Simulation summary

Compound & Space group & Case & Theory & Result \\
\hline
SnGe & No. 166 & at 0.5 GPa & DFT (r2SCAN) & lattice constant a 4.321 Å; lattice constant c 21.43 Å; density 5.504 g/cm³; mean distance to the nearest neighbour 2.618 Å; shortest distance from Sn to its first shell of neighbours 2.642 Å; longest distance from Sn to its first shell of neighbours 2.746 Å \\
Ga₃Al₂P₃Sb₂ & No. 44 & - & hybrid DFT (HSE06) & calculated band gap 1.0 eV \\
chalcopyrite CuTlTe₂ & - & -0.5% biaxial strain in the (001) plane & rMS-RPBEl & density of states within about 0.2 eV of the Fermi level 0.106 states/eV per atom \\
AuSi₂P₃ & No. 44 & - & DFT (r2SCAN) & energy of formation -0.2 eV per atom \\